PrPt5 (space group P6/mmm), (30-31) surface | r²SCAN | work function 4.42 eV
RuNb2Ta3(001) (space group Imma) | r²SCAN | work function 4.44 eV
InAu3Ca3(201) (space group Pnma) | r²SCAN | work function 3.10 eV
PuNi3-type Ir3Nd(01-12) | r²SCAN | work function 4.18 eV
CuTi2N(10-10) (space group P6_3/mmc) | r²SCAN | work function 3.93 eV
BiAg2Y5(001) (space group I4/mcm) | r2SCAN+rVV10 | work function 3.65 eV
Ru2W(114) (space group I4_1/amd) | r²SCAN | work function 4.76 eV
Al4Au4Sr3(100) (space group Immm) | r²SCAN | work function 3.15 eV
SrPd3Zn2 (space group P6/mmm), (30-31) surface | r²SCAN | work function 3.66 eV
Nb2Ti3C4(201) (space group C2/m) | r²SCAN | work function 3.59 eV
CuNb4Si(332) (space group P4/mcc) | r²SCAN | work function 4.21 eV
VMnTe3(10-1) (space group P2_1/m) | r2SCAN+rVV10 | work function 5.06 eV
In5Y3(110) (space group Cmcm) | r²SCAN | work function 3.97 eV
Al4Tb(013) (space group Imma) | r²SCAN | work function 4.00 eV
CoFe6(10-10) (space group R-3m) | r²SCAN | work function 4.11 eV
Ni5Ta2(120) (space group Ibam), spin-restricted | r²SCAN | work function 4.66 eV